LiTaI6 [R-3]; r²SCAN+rVV10; shear modulus μ 12 GPa; elastic modulus (E) 30 GPa
Hf3TaC2N2 [R-3m, #166]; r2SCAN meta-GGA; shear modulus μ 195 GPa; elastic modulus (E) 475 GPa
Mg3Ni3MnO8 [R-3m]; r²SCAN+U; shear modulus μ 104 GPa; elastic modulus (E) 259 GPa
ordered Ga0.25Al1.75Te3 [Pm, #6]; r²SCAN+rVV10; shear modulus μ 18 GPa; elastic modulus (E) 46 GPa